CCSD(T) embedded in RPA+ predicts that a neutral O vacancy in Y2O3 (bixbyite, charge 0) (remark: this method missed its lab check) has an E_form vs. ½ O₂(g) of 7.26 eV.